{"compound": "BCu2Rh4Sc2", "space_group": "I4/mmm", "system": "neutral Sc_Rh, 36-atom cell", "method": "DFT-r2SCAN", "near-Fermi-level density of states (DOS, window half-width ≈ 0.4 eV) [states/eV per atom]": 0.264}